DFT results

r²SCAN+rVV10 predicts that monoclinic SnMoSeS3 [Pm] has a density of states within about 0.4 eV of the Fermi energy of 0.239 states/eV per atom.